{"formula": "bare Ti(0001)", "case": "ordered monolayer of the phosphonic acid C8H19O3P (R-PO(OH)2 → RPO3H* + ½ H2, R = octyl), 3.85 molecules per nm², 2 per cell", "xc": "rev-vdW-DF2", "remark": "this kind of calculation missed its lab check; r2SCAN+rVV10's magnetism here may be an artefact; a packing with broken molecules is lower, so the layer may not last; without spin, though the layer may be magnetic", "monolayer height, measured from the uncoated surface's highest atom to the molecules' highest atom with H omitted [Å]": 10.3}
{"formula": "bare Ag(111)", "case": "ordered monolayer of the alcohol C10H5F17O (R-OH → RO* + ½ H2, R = 1H,1H,2H,2H-perfluorodecyl), 3.47 molecules per nm², 1 per cell", "xc": "rev-vdW-DF2", "remark": "this kind of calculation missed its lab check", "monolayer height, measured from the uncoated surface's highest atom to the molecules' highest atom with H omitted [Å]": 13.5}
{"formula": "unmodified iridium (111)", "case": "ordered monolayer of the carboxylic acid C12H24O2 (R-COOH → RCOO* + ½ H2, R = undecyl), coverage 5.24 molecules nm⁻², 1 per surface cell", "xc": "rev-vdW-DF2", "remark": "this kind of calculation missed its lab check", "monolayer height, measured from the uncoated surface's highest atom to the molecules' highest atom with H omitted [Å]": 16.4}
{"formula": "bare RuAl(110) surface", "case": "ordered monolayer of the carboxylic acid C9H18O2 (R-COOH → RCOO* + ½ H2, R = octyl), coverage 3.99 molecules nm⁻², 1 per surface cell", "xc": "rev-vdW-DF2", "remark": "this kind of calculation missed its lab check; r2SCAN+rVV10's magnetism here may be an artefact", "monolayer height, measured from the uncoated surface's highest atom to the molecules' highest atom with H omitted [Å]": 10.0}
{"formula": "adsorbate-free θ-phase TaN(0001) with Ta as the top layer", "case": "ordered monolayer of the phosphonic acid C10H6F17O3P (R-PO(OH)2 → RPO3H* + ½ H2, R = 1H,1H,2H,2H-perfluorodecyl), coverage 3.36 molecules nm⁻², 1 per surface cell", "xc": "rev-vdW-DF2", "remark": "this kind of calculation missed its lab check; a packing that reacted further is lower, so the layer may not last", "monolayer height, measured from the uncoated surface's highest atom to the molecules' highest atom with H omitted [Å]": 15.6}